Calculated properties

Mn3Pd5Sn2 (space group R-3m), (10-14) surface by r2SCAN → surface energy 1.29 J/m2
Cu2GeO3 (space group #9), H interstitial by r2SCAN, against HSE06's band edges → defect's donor level, below the conduction-band bottom 0.41 eV, defect's deepest level, from the nearer band edge 0.41 eV, defect's acceptor level, above the valence-band top 1.31 eV, formation energy of interstitial H⁺ at the valence-band top 0.22 eV
ScHf2N2 (space group Immm) by r2SCAN → bulk modulus 178 GPa
Hf2AlN MAX phase (space group #194), Ru interstitial by r2SCAN → volume that one added Ru atom takes up 8.6 Å³, change of the cell's net moment with one Ru atom added 0.00 μB
Ge3As2Te6 (space group R-3m), (0001) surface by r2SCAN+D4 → surface energy 0.14 J/m2
Bi25GaO39 (space group #1) by r2SCAN → shear modulus 31 GPa, Young's modulus 77 GPa
Sr3Pd3In (space group #63) by r2SCAN → bulk modulus 49 GPa
Hf3SnO8 (space group #3) by r2SCAN, of the electrons alone, at long wavelengths → birefringence 0.068, refractive index 2.078
Mn2CoB2(2 0 1) (space group #127), slab: large by RPBE → adsorption energy of H by RPBE -0.455 eV, adsorption energy of CO by RPBE -1.22 eV, adsorption energy of H less that of CO by RPBE 0.76 eV
η-Ta2N3 (space group #62) by PBEsol → magnetic moment 0.00 μB/atom
ScMg2Ag(3 1 0) (space group #216) by r2SCAN (remark: perhaps lowered by a distortion) → surface energy 1.12 J/m2
Bi15Sc16TcO48 (space group #146) by r2SCAN (remark: the magnetic order is undecided) → magnetic moment 0.03 μB/atom
Nb5Ga3 (space group #140) by r2SCAN (remark: −2.07 eV on another face) → adsorption energy of F by r2SCAN -2.431 eV
La4PdCu3 (space group Pm) by r2SCAN → formation energy -0.33 eV/atom
Th2SiI2 (space group #164) by vdW-DF3-opt2 → magnetic moment 0.00 μB/atom
AgCuIn2Te4 (space group I-4) by HSE06+D3 → volume 30.6 Å³/atom
tetradymite-type Bi2Te2Se (space group R-3m), interstitial H by a hydrogen-like model (on r2SCAN+rVV10's band mass) (remark: a hydrogen-like estimate) → defect's deepest level, from the nearer band edge 0.00 eV, defect's donor level, below the conduction-band bottom 0.00 eV
Ca2HoTaO6 (space group P21/c) by r2SCAN (remark: 4f levels left out) → calculated band gap 4.61 eV
NaCl-type NdBi by r2SCAN → shear modulus 33 GPa, Young's modulus 82 GPa
Y6Bi17IrO36 (space group #1) by HSE06 → calculated band gap 2.29 eV
MoSeS (space group #164), N-for-S substitution by the study of a defect (r2SCAN+rVV10, along one configuration coordinate) → width of the defect's emission band at half its height, at 300 K 0.12 eV
B27-TiB by r2SCAN → magnetic moment 0.00 μB/atom
Li4OCl2 (space group #139) by an optimally tuned hybrid (PBE-based) → calculated excess of the least direct gap over the band gap, by the optimally tuned hybrid 0.41 eV, tuned share of exact exchange at short range 33.8 %, spread of the Wannier function that it's tuned on 3.75 Å²
TiTe3 (space group #11) by r2SCAN+rVV10 → formation energy -0.58 eV/atom